Calculated properties

Cu$_6$Ti$_2$HfMg$_3$ [Cmmm, #65] by DFT-PBEsol -> DOS within ~0.4 eV of E$_F$ 0.666 states/eV per atom, spin polarisation of the electronic states near the Fermi level 8.27 %, maximum atom-resolved spin moment 0.333 Bohr magnetons
ZrSi$_5$C$_3$Ge$_3$ [P3m1, #156] by DFT (LDA) (remark: doubtful) -> DOS within ~0.4 eV of E$_F$ 0.358 states/eV per atom
Co$_2$Cr$_2$VNb$_3$ [Fmm2, #42] by DFT (r2SCAN) -> DOS within ~0.4 eV of E$_F$ 0.965 states/eV per atom
HfV2Ta6C6 [Immm], -1.2% biaxial strain in the (010) plane by DFT-PBEsol (remark: doubtful: the average over energy may be far from the value at the Fermi level itself, and can even change the other way) -> DOS within ~0.4 eV of E$_F$ 0.467 states/eV per atom
9R-RuBaO$_3$ [R$\bar{3}$m, #166], +0.75% uniaxial strain along [1-100] by DFT (r2SCAN) -> DOS within ~0.4 eV of E$_F$ 0.592 states/eV per atom, strain energy per atom 0.288 meV per atom, σ (uniaxial, tension positive) 1.080 GPa
AgCo [R$\bar{3}$m, #166], spins ferromagnetic by DFT-PBEsol -> DOS within ~0.4 eV of E$_F$ 1.140 states/eV per atom, spin polarisation of the electronic states near the Fermi level -74.20 %, maximum atom-resolved spin moment 1.756 Bohr magnetons
TaNb2W5 [Amm2] by WC -> DOS within ~0.4 eV of E$_F$ 0.529 states/eV per atom
CuPt$_{12}$Re$_3$ [P4/mmm, #123] by r2SCAN+SOC -> DOS within ~0.4 eV of E$_F$ 1.045 states/eV per atom
Al$_5$Co$_3$ [Cmmm, #65] by DFT (r2SCAN) -> DOS within ~0.4 eV of E$_F$ 0.457 states/eV per atom
AlFeO$_4$ [I4$_1$md, #109] by DFT (r2SCAN) -> DOS within ~0.4 eV of E$_F$ 0.120 states/eV per atom, maximum atom-resolved spin moment 2.271 Bohr magnetons
TiMoSiC3 [P3m1] by SCAN -> DOS within ~0.4 eV of E$_F$ 0.207 states/eV per atom
Ni$_8$As$_2$P [C2/m, #12], -1.6% biaxial strain in the (001) plane by HISS -> DOS within ~0.4 eV of E$_F$ 0.288 states/eV per atom
SiTe$_2$ [Pa$\bar{3}$, #205] by r2SCAN+rVV10 -> DOS within ~0.4 eV of E$_F$ 0.534 states/eV per atom
MoNbSi [Pnma, #62] by HLE17 -> DOS within ~0.4 eV of E$_F$ 0.732 states/eV per atom
NiWSe4 [P2/c] by HISS -> DOS within ~0.4 eV of E$_F$ 0.457 states/eV per atom
Ge5Si7C4 [Pm], at 15 GPa by TM -> DOS within ~0.4 eV of E$_F$ 0.112 states/eV per atom
Ti$_2$FeS$_4$ [Fd$\bar{3}$m, #227] by optB86b-vdW (remark: not the ground state) -> DOS within ~0.4 eV of E$_F$ 0.848 states/eV per atom, spin polarisation of the electronic states near the Fermi level -61.71 %, maximum atom-resolved spin moment 2.601 Bohr magnetons
Al$_6$CuNi$_2$Pt$_3$ [Cmmm, #65], -0.75% biaxial strain in the (001) plane by DFT (r2SCAN) -> DOS within ~0.4 eV of E$_F$ 0.342 states/eV per atom, strain energy per atom 0.459 meV per atom, mean in-plane stress σ$_∥$ (positive = tensile) -0.501 GPa
Pd$_2$Mo [Fmmm, #69], on the lattice of CrPd2 by WC -> DOS within ~0.4 eV of E$_F$ 0.713 states/eV per atom
Au$_4$Ti [Pnma, #62] by DFT (r2SCAN) -> DOS within ~0.4 eV of E$_F$ 0.425 states/eV per atom, ΔE (vs. I4/m phase) 0.69 meV per atom
PtCo$_4$Ir$_2$GeSi$_4$ [I4mm, #107] by DFT (r2SCAN) -> DOS within ~0.4 eV of E$_F$ 0.332 states/eV per atom, spin polarisation of the electronic states near the Fermi level -13.71 %, maximum atom-resolved spin moment 0.882 Bohr magnetons
Nb8CuNi3 [C2/m] by MS-PBEl -> DOS within ~0.4 eV of E$_F$ 0.791 states/eV per atom
Mn$_4$Ti$_6$ZrHf [I4/mmm, #139] by TM (remark: doubtful: the average over energy may be far from the value at the Fermi level itself, and can even change the other way) -> DOS within ~0.4 eV of E$_F$ 1.197 states/eV per atom
Nb$_2$ScO$_6$ [P2$_1$, #4] by optB88-vdW -> DOS within ~0.4 eV of E$_F$ 0.412 states/eV per atom
CoBa$_2$PO$_6$ [Fm$\bar{3}$m, #225], spins ferromagnetic by DFT (r2SCAN) (remark: doubtful: the run may have ended in a false, metastable or unconverged electronic or spin state) -> DOS within ~0.4 eV of E$_F$ 0.407 states/eV per atom, spin polarisation of the electronic states near the Fermi level -95.08 %
PtMn$_5$ [Cmmm, #65], +3.38% shear strain between [001] and [100] by DFT (LDA) -> DOS within ~0.4 eV of E$_F$ 1.193 states/eV per atom, maximum atom-resolved spin moment 2.094 Bohr magnetons
MnPt [P4/mmm, #123], +1% biaxial strain in the (100) plane by MS-PBEl (remark: doubtful: the run may have ended in a false, metastable or unconverged electronic or spin state) -> DOS within ~0.4 eV of E$_F$ 0.428 states/eV per atom
ZnIrCrTi [F$\bar{4}$3m, #216], spins up-up-down-down by DFT (LDA) -> DOS within ~0.4 eV of E$_F$ 0.695 states/eV per atom, maximum atom-resolved spin moment 2.472 Bohr magnetons, magnetic energy difference ΔE vs. the FM-start calculation 206.6 meV per Cr atom
V$_2$SnS$_6$ [C2/m, #12], no spin by OFR2 (remark: doubtful: the average over energy may be far from the value at the Fermi level itself, and can even change the other way) -> DOS within ~0.4 eV of E$_F$ 0.572 states/eV per atom
Zr8Cu2FeNi [P422], +1.8% shear strain between [001] and [110] by BEEF-vdW -> DOS within ~0.4 eV of E$_F$ 1.260 states/eV per atom
In$_8$CoLa$_2$ [P4/mmm, #123] by DFT (LDA) -> DOS within ~0.4 eV of E$_F$ 0.510 states/eV per atom
WMoSi$_4$ [P4/nmm, #129] by TM -> DOS within ~0.4 eV of E$_F$ 0.107 states/eV per atom